Simulation summary

Within HSE06, CsRbGeBr3Cl [I4mm, #107] is found to have a density of 3.546 g/cm³, a mean nearest-neighbor separation of 2.942 angstrom, an a-axis lattice constant of 5.511 angstrom, a lattice constant c of 17.46 angstrom, an average distance between each Br atom and its closest neighbour of 2.798 angstrom and an average distance between each Cl atom and its closest neighbour of 2.603 angstrom.
Within MACE-MPA-0 (machine-learned potential), CaBi2HfO6 [R3, #146] (-1.2% (0001) biaxial strain) is found to have a mean atomic volume of 15.2 Å3/atom.
Within PET-MAD-S 1.6+D3(BJ) (machine-learned potential), Ag2SnGeBr6 [R3, #146] ([0001] axis strained uniaxially by -3%) is found to have a min. optical phonon freq. at Γ (imag. as negative) of 22.87 cm^-1.
Within PBEsol, Pb3SSe2 [C2/c, #15] (remark: without LO-TO splitting) is found to have a highest phonon wavenumber at q = 0 (without LO–TO splitting) of 184 cm^-1.
LiBa2TiO6 [Fm-3m, #225] was studied in r2SCAN, where its density equals 5.245 g/cm³, its mean nearest-neighbor separation equals 2.148 angstrom, its a-axis lattice constant equals 8.137 angstrom and its average distance from the Ti site to its 6 nearest neighbors equals 1.942 angstrom.
HfPtSSe3 [P3m1, #156] (+4.5% (0001) biaxial strain) was studied in HSE06+D3, where its a-axis lattice constant equals 3.846 angstrom, its lattice constant c equals 11.23 angstrom, its density equals 7.416 g/cm³, its mean nearest-neighbor separation equals 2.571 angstrom, its minimum first-shell distance around S equals 2.571 angstrom and its maximum distance from S to its first-shell neighbors equals 2.571 angstrom.
Li4IClBr2 [I-4] was studied in HSE06, where its formation enthalpy equals -1.70 eV per atom.
TaMnFeSn [F-43m, #216] was studied in LDA, where its longitudinal sound speed in the polycrystalline material equals 5.738 km/s, its polycrystalline transverse sound velocity equals 3.160 km/s and its Debye temperature from elastic constants equals 439.5 K.